Simulation summary

1. a-In-Zn-O (cation ratio In:Zn = 5:1), O atom (bonded to 3 In and 1 Zn; 3.85 Å from the defect) at interstitial H (charge -1; as H on metal; nearest metals In at 1.8 Å, In at 2.3 Å, In at 2.5 Å, In at 3.1 Å and In at 3.1 Å): LAK on r²SCAN geometries (remark: such values missed their lab check; a learned potential made the glass; usually not the lowest form at this charge; includes a lasting rearrangement of the glass) ¹⁷O NMR quadrupolar coupling parameter C_Q -2.23 MHz
2. a-In-Zn-O (cation ratio In:Zn = 1:5), O atom (neighbours Zn at 1.91 Å (which has 4 O), Zn at 1.92 Å (4 O), Zn at 1.95 Å (3 O), Zn at 2.01 Å (4 O); 2.63 Å from the defect) at an O vacancy holding one H (charge +1; as H on metal; the missing O was bonded to 4 Zn; nearest metals Zn at 1.9 Å, Zn at 2.0 Å, Zn at 2.0 Å, Zn at 2.6 Å and In at 3.0 Å): LAK ΔSCF on r²SCAN geometries (remark: not checked against measurements; a learned potential made the glass; without the cell's charged background, about 0.2 eV higher per unit of positive charge) core-electron binding energy shift ΔCEBE of O 1s from the O mean in the defect-free film 0.34 eV
3. phosphosilicate glass with one P to eight Si (modelled as Si32P4O74), reaction P=O + H2 → P(H)-OH of one molecule with one P=O bond, at one 1.45 Å bond picked as typical, with the attacked P bonded to O at 1.45, O at 1.57, O at 1.58 and O at 1.58 Å, and the double bond's O to 1 P: r²SCAN+rVV10 (remark: this method missed its lab check on reaction energies; the glass is a bond-switching model) energy of the product minus that of the free molecule plus the empty glass 0.54 eV
4. metal-ferroelectric-metal stack of (111)-oriented Pca2_1 Hf0.5Zr0.5O2 and Pt(111) electrodes at zero bias, 6 cation planes thick, ordered alloy, fcc Pt strained to fit the film, abrupt single-domain model, polarization counted from cubic fluorite, polarized from bottom to top, with one O vacancy just under cation plane 6 from the bottom (by its place in the cubic fluorite), on a site that is fourfold in the bulk, one per 45 Å², neutral cell, planes counted from the interface that the polarization points away from: r²SCAN+rVV10 (remark: not checked against measurements; an electrode reconstructed) g(EF) for cation layer 1 0.030 per eV per cation, g(EF) for cation layer 2 0.0019 per eV per cation, g(EF) for cation layer 3 0.00012 per eV per cation, g(EF) for cation layer 4 0.00023 per eV per cation, g(EF) for cation layer 5 0.0039 per eV per cation, g(EF) for cation layer 6 0.064 per eV per cation
5. a-Ga-Zn-O (cation ratio Ga:Zn = 1:1), O atom (bonded to 2 Ga and 1 Zn; to 3 Ga without the defect; 3.99 Å from the defect) at interstitial H (charge -1; as a hydroxyl; nearest metals Zn at 2.2 Å, Zn at 2.3 Å, Zn at 2.4 Å, Zn at 2.5 Å and Zn at 2.8 Å): r2SCAN (remark: such values missed their lab check; a learned potential made the glass; metals trap two of the electrons; includes a lasting rearrangement of the glass) ¹⁷O NMR quadrupolar coupling parameter C_Q -4.36 MHz, electric-field-gradient (EFG) asymmetry η 0.36
6. [Y(C2H3O2)(H2O)6]2+ = [Y(C2H3O2)(OH)(H2O)5]+ + H+ (aqueous), ligand, in any protonation state: acetate: ωB97M-V/C-PCM//B3LYP-D4 with no outer waters and a literature proton hydration energy (remark: the same calculation in ωB97M-V/SMD missed its lab check) pKa (25 °C) 3.8
7. Sc-O bond breaking by acid hydrolysis (H3O⁺, aqueous) in the ScCl2(H2O)-OSc(OH)2(H2O) cluster model of Sc2O3, 3 more waters included explicitly, 1 mol dm⁻³ etchant, proceeds by hydrolysis: PBE0-D3(BJ)/SMD//B3LYP-D4 (remark: this method missed its lab check; includes the metal's uptake of water; the metal may hold too few waters; forms with a further bridge, which can be much lower, were left out) complexation free energy at 25 °C (reactant complex minus separated reactants) -115.4 kJ mol⁻¹, ΔG(separated reactants → TS) at 25 °C for Sc–O rupture -66.0 kJ mol⁻¹, relative Gibbs energy of the post-reaction complex (25 °C, separated reactants as zero) -83.5 kJ mol⁻¹
8. clean Ge(100)-p(2×2) surface with asymmetric dimers, C atom (bonded to 3 H and C) of intact adsorbed Pt(MeCp)Me3, coverage = 0.78/nm2: r²SCAN+rVV10 (remark: partly dissociated, with a bond stretched by over 18%; at best metastable, as a reacted form is lower) min. C-H bond distance 1.09 Å, length of the longest carbon–hydrogen bond 1.10 Å, internuclear distance of the carbon-carbon bond 1.49 Å, vertical offset Δz from the highest non-H atom of the pre-adsorption surface 2.6 Å
9. rutile TiO2 with 3 B for Ti and 1 interstitial B in 12 formula units, lowest arrangement found, stress-free, space group P1: PBEsol (remark: not checked against measurements; the rutile cell is partly reconstructed; the rutile cell can't hold a distortion that may lower it) lowest Γ-point optical phonon frequency (37-atom cell, no LO-TO splitting) 88 cm⁻¹, highest optic-mode wavenumber at the Brillouin-zone centre (cell of 37 atoms, LO–TO splitting omitted) 1284 cm⁻¹
10. Ta_Hf + N_O defect complex at the 180° domain wall on (100) in orthorhombic Pca2₁ HfO2, opposite tetragonal pattern on the two sides of the wall, polar layers matched, in the 0 charge state, at (0, 0, 0) plus (0.25, -0.25, 0.25) of the non-polar parent cell, 3-fold O position, 51 Å² wall area per defect, oxygen crosses the cation plane during wall motion: LDA on r²SCAN+rVV10 geometries (remark: not checked against measurements; the wall slides freely from some places) highest overall energy barrier for domain-wall motion past the defect in the easier direction 0.317 eV, overall barrier to wall passage through the defect, higher-barrier direction 0.341 eV
11. ferroelectric orthorhombic HfO2, W incorporated on the Hf sublattice, μ_tot(q = -1) = 3 μB, μ_tot(q = -2) = 2 μB: HSE06 (remark: one charge is never the lowest (negative U); from an extrapolated curve; such values missed their lab check) E(q = -2, Req of q = -1) − E(q = -2, Req of q = -2) 1.25 eV, Huang–Rhys factor for lattice relaxation after the charge-state change -1 → -2, evaluated in charge state -2 47
12. MgO (Fm-3m), B on Mg's site next to F on O's site, charge +1, spin 1/2, about Cs symmetry, nucleus: F with 5 Mg at 2.00 to 2.20 Å, part of the defect, 2.75 Å from the atom with the most spin: r²SCAN on HSE06 geometries (remark: in a test radical the isotropic part was over 25% off the all-electron value) a_iso(¹⁹F) 380 MHz, anisotropic hf coupling A_aniso of ¹⁹F (A∥ = A_iso + 2A_aniso) 30.1 MHz